compound	symmetry	case	functional	calculated electronic band gap Eg with SOC included [eV]	calculated bowing constant of the band gap [eV]
Si0.969Ti0.031C	F-43m	random alloy	DFT-HSE06	2.31	-1.52